DFT results

When a nanosheet of FePTe3 (+4% uniaxial strain in its plane, at right angles to a shortest lattice vector) is calculated with WC (remark: doubtful), the work function φ is 4.72 eV.
When a nanosheet of GeSc2Se2Te2 is calculated with RPBE (remark: doubtful), the work function φ is 4.32 eV.
We ran HSE06 on a nanosheet of TiSnSe4 (remark: doubtful: this k-mesh is coarse for a metal) and found that its work function φ is 5.75 eV.
When a nanosheet of ZrVAs2Cl2 is calculated with LDA (remark: doubtful), the work function φ is 5.19 eV.
We ran PBE on a nanosheet of GeSc2SeTe3 (+1% biaxial strain in its plane) (remark: doubtful) and found that its work function φ is 4.62 eV.
We ran LDA on a nanosheet of HgGaSSe (+2% biaxial strain in its plane) (remark: doubtful) and found that its work function φ is 6.20 eV.
We ran r2SCAN on a nanosheet of WReS4 (+2% uniaxial strain in its plane, at right angles to a shortest lattice vector, other dimensions held) and found that its work function φ is 4.54 eV.
When a nanosheet of HfMoSe2Te2 is calculated with PBE (remark: doubtful), the work function φ is 4.97 eV.